{"compound": "Zr₄CN₃", "space_group": "P3̄m1", "system": "(112̄0) slab, 8.0 Å thick layer", "method": "HISS", "work function [eV]": 3.66}
{"compound": "AlZn", "space_group": "P4/mmm", "system": "(110) slab, 11.9 Å thick layer", "method": "rev-vdW-DF2", "work function [eV]": 4.48}
{"compound": "CoNiAs", "space_group": "P-62m", "system": "(10-10) surface, 5.2 Å film", "method": "GGA-PBEsol", "work function [eV]": 4.86}
{"compound": "In₅Ag", "space_group": "P4/mmm", "system": "(110) slab, 6.9 Å thick layer", "method": "rMS-RPBEl", "work function [eV]": 3.91}
{"compound": "MoTiSe₄", "space_group": "Cm", "system": "atomically thin sheet, 2L", "method": "DFT-LDA", "work function [eV]": 5.73}
{"compound": "NiAgBi2", "space_group": "P-3m1", "system": "(10-10) surface, 11.1 Å film", "method": "r²SCAN+rVV10", "work function [eV]": 4.20}
{"compound": "BiPd₅Se₂", "space_group": "I4/mmm", "system": "atomically thin sheet, 3L", "method": "r²SCAN+D3(BJ)", "work function [eV]": 4.82}
{"compound": "SnInZn₂Ba", "space_group": "P4/nmm", "system": "(100) slab, 9.3 Å thick layer", "method": "HISS", "work function [eV]": 3.58}